Computed values

crystal & symmetry & theory & result \\
\hline
Au$_3$TiZn & C2/m, monoclinic & DFT (r2SCAN) & Ti 3d projected DOS at the Fermi level (states/eV per Ti atom) 1.06; Au 5d projected DOS at the Fermi level (states/eV per Au atom) 0.083; Zn 3d projected DOS at the Fermi level (states/eV per Zn atom) 0.004 \\
ordered Mg$_{2.5}$Zn$_{0.5}$Al & Cmcm, orthorhombic & DFT (r2SCAN) & plasma frequency 6.02 eV; root-mean-square Fermi velocity 8.20 ×10⁵ m/s; interconnect figure of merit ρλ 12.3 ×10⁻¹⁶ Ω m²; minimum plasma frequency 5.20 eV; plasma frequency along the direction where it is highest 6.41 eV; figure of merit ρλ along the optimal transport axis 11.0 ×10⁻¹⁶ Ω m² \\
Sc4Au5Al & P4/mmm & DFT (r2SCAN) & avg. Bader vol. (Sc) 10.9 Å3; avg. Bader vol. (Au) 26.8 Å3; avg. Bader vol. (Al) 9.6 Å3 \\
B$_4$Ca$_2$CoIr$_2$Rh$_2$ & Fmmm, orthorhombic & DFT (r2SCAN) & optical reflectivity R at 450 nm 45 %; optical reflectivity R at 550 nm 48 %; optical reflectivity R at 633 nm 52 %; optical reflectivity R at 650 nm 52 % \\
MoWZr & Imma, orthorhombic & DFT (r2SCAN) & Zr 4d projected DOS at the Fermi level (states/eV per Zr atom) 0.42; W 5d projected DOS at the Fermi level (states/eV per W atom) 0.37; Mo 4d projected DOS at the Fermi level (states/eV per Mo atom) 0.38 \\
AuSb$_2$Y$_6$ & P$\bar{6}$2m, hexagonal & r2SCAN+rVV10 & net spin moment 0.6 μ_B/atom \\
NNiTe & P2$_1$/c, monoclinic & r2SCAN+rVV10 & ε$_2$^inter(0.5 eV) 6.9; ε$_2$^inter(0.75 eV) 10; ε$_2$^inter(1 eV) 8.9; ε$_2$^inter(1.25 eV) 7.9; ε$_2$^inter(1.5 eV) 10; ε$_2$^inter(2 eV) 7.0 \\
Ca$_2$IrSi & R3m, rhombohedral & r2SCAN+rVV10 & C$_{11}$ 101 GPa; C$_{12}$ 54.4 GPa; C$_{13}$ 15.6 GPa; C$_{33}$ 42.4 GPa; C$_{44}$ 6.2 GPa; C$_{14}$ 3.0 GPa \\
Ge$_2$Mn$_3$ & R$\bar{3}$m, rhombohedral & DFT (r2SCAN) & resistivity × MFP, worst axis 36.2 ×10⁻¹⁶ Ω m² \\
BaCa$_2$Mg$_3$ & P4/mmm, tetragonal & DFT (r2SCAN) & ε$_1$ at 633 nm -6.5; imaginary part of the dielectric function at 633 nm 12 \\
CrIr$_2$Rh$_6$ & C2/m, monoclinic & DFT (r2SCAN) & resistivity × MFP, worst axis 10.4 ×10⁻¹⁶ Ω m² \\
B$_2$Ir$_2$Y & Fddd, orthorhombic & DFT (r2SCAN) & DOS at the Fermi level 0.42 per eV per atom \\
B$_{12}$MgSi$_2$ & Pnma, orthorhombic & r2SCAN with spin–orbit coupling & valence-band spin splitting 0.00 meV; spin-splitting parameter α of the valence band 0.00 eV Å; spin splitting of the conduction band 0.00 meV; spin-splitting strength α in the conduction band 0.00 eV Å \\
CrMnO$_5$Y & P2$_1$/c, monoclinic & hybrid DFT (HSE06) & theoretical minimum vertical gap between the valence and conduction bands 1.74 eV \\
AlBr$_4$Li & P$\bar{4}$2c, tetragonal & r2SCAN+rVV10 & n-type DOS effective mass 0.41 m_e; effective density of states for electrons at room temperature 6.6e+18 cm^-3; gap to the next-higher conduction band 0.74 eV; effective mass (holes) 2.8 m_e; m*$_{DOS}$,h 2.5 m_e; N$_v$ at room temperature 1e+20 cm^-3 \\
ordered Ag$_3$In$_{0.5}$Ga$_{0.5}$ & P4/mmm, tetragonal & DFT (r2SCAN) & CIE L* 95; a* -5; b* value 14; CIELAB chroma C* 15 \\